Computed values

Q: What does DFT-PBEsol give for NiRu3Co2 (space group Amm2, #38)?
A: The total magnetic moment per atom is 0.31 μ_B/atom.

Q: What does CAM-B3LYP give for Ba2UCuO6 (space group I4/mmm, #139)?
A: The maximum spin magnetic moment on a single atom is 0.753 μB.

Task: estimate the BEEF-vdW result for Ba3CaLa2N4 (space group Pm, #6) (at 1.5 GPa).
Answer: near-Fermi-level density of states (DOS, window half-width ≈ 0.2 eV) 0.344 states/eV per atom

Q: What does TM give for LaIrSbO6 (space group P312, #149)?
A: The cell volume per atom is 14.0 A^3/atom.

Task: estimate the HSE06+D3 result for Bi5SbS4Te5 (space group P3m1, #156) (under biaxial strain of +1% in the (0001) plane).
Answer: cell volume per atom 30.8 A^3/atom

Q: What does r2SCAN+rVV10+SOC give for Si4H8N2S2 (space group C2/c)?
A: The cell volume per atom is 13.8 A^3/atom.

Q: What does DFT-PBEsol give for Ca2PtAu (space group Amm2, #38) (uniaxially strained by +1.2% along [100])?
A: The lowest optical phonon frequency at Γ (imaginary shown as negative) is 67.80 cm-1.

Q: What does DFT-HSE06 give for Ag2PbSiSe2Te2 (space group C2)?
A: The enthalpy of formation is -0.31 eV atom⁻¹.